Calculated properties

## Pd2GeO6 (space group C2/m), 2D form, number of layers: 1
HSE06+D3(BJ) results
theoretical minimum vertical band gap: 3.531 eV
hole effective mass (harmonic mean over directions): 5.296 m₀